Calculations on a substitutional hafnium impurity at the silicon site in 4H-silicon carbide (#186) (4H structure, k site of the Si sublattice, charge-neutral defect) with HSE06 (partly with r²SCAN force constants) + T-matrix (remark: not checked against measurements; from a small supercell, whose images affect the defect strongly) yield a resonance frequency for phonon scattering of 3.2 THz.